Computed values

We ran band alignment in G0W0 (on r²SCAN's bands) on a (010)-oriented monoclinic ordered GeTe<sub>0.75</sub>Se<sub>0.25</sub> surface in P2/c, monoclinic (remark: the crystal distorts in a learned potential) and found that its limiting margin for splitting neutral water by G0W0 at the most stable face is -0.41 eV. When a (001)-oriented tetragonal Bi<sub>2</sub>O<sub>2</sub>Se surface in I4/mmm, tetragonal is calculated with band alignment in G0W0 (on r²SCAN's bands) (remark: about 0.6 eV more on a face of like energy), the limiting margin for splitting neutral water by G0W0 at the most stable face is -0.84 eV. We ran band alignment in G0W0 (on r²SCAN's bands) on a (101)-oriented orthorhombic Er<sub>2</sub>MgSe<sub>4</sub> surface in Pnma, orthorhombic (against: water) (remark: about 1.0 eV less on a face of like energy) and found that its limiting margin for splitting neutral water by G0W0 at the most stable face is 1.00 eV. We ran band alignment in G0W0 (on r²SCAN's bands) on a (100)-oriented cubic Na<sub>3</sub>SbSe<sub>3</sub> surface in P2<sub>1</sub>3, cubic (remark: about 0.3 eV more on a face of like energy) and found that its limiting margin for splitting neutral water by G0W0 at the most stable face is 0.57 eV.